First-principles data

formula & space group & system & theory & remark & result \\
\hline
Cs$_2$BaMnBr$_6$ & P$\bar{3}$m1, No. 164 & - & PBEsol & - & formation energy -1.72 eV/atom \\
Cu$_2$RhAl$_3$ & Cmmm, No. 65 & - & r2SCAN+rVV10 & - & formation energy -0.55 eV/atom \\
ZnIn$_2$GeO$_6$ & R3, No. 146 & - & r2SCAN & - & volume 11.2 Å³/atom \\
CuAgSi2N2O2 & Pm & - & PBEsol & - & mean electron effective mass 0.36 m_e \\
Rb$_2$LiYI$_6$ & Fm$\bar{3}$m, No. 225 & on the lattice of Cs2LiYI6 & HSE06 & - & theoretical band gap 4.06 eV \\
zinc-blende BeS & F-43m & -0.5% biaxial strain in the (111) plane & PBEsol & - & lowest optical phonon at the zone centre (negative if imaginary) 578.2 cm⁻¹; mean lattice thermal conductivity at 300 K 191.2 W/(m K); lattice thermal conductivity across the c axis at 300 K 190.3 W/(m K); lattice thermal conductivity along the c axis at 300 K 193.0 W/(m K); mean lattice thermal conductivity at 300 K with a single isotope of each element 213.1 W/(m K) \\
Ru$_5$Cu$_3$ & Amm2, No. 38 & - & MACE-MPA-0 (machine-learned potential) & without LO-TO splitting & highest zone-center phonon frequency 211 cm-1 \\
BaGeF$_6$ & R$\bar{3}$m, No. 166 & - & r2SCAN & - & lowest optical phonon at the zone centre (negative if imaginary) -45.50 cm⁻¹ \\